Simulation summary

The reaction SiH2Cl2(g) + H* → SiH2Cl* + HCl(g) (exchange with a surface group; the two bonds swap partners) at a surface C atom on 4H-SiC(000$\bar{1}$):H surface (A$_{cell}$ = 0.98 nm²) was studied in r2SCAN+rVV10, where its length of the new Si-C bond in the product equals 1.85 Å.